| Crystal | Space group | Functional | Formation energy [eV/atom] |
|---|---|---|---|
| TaLaCa2O6 | C2/m | HSE06 | -3.17 |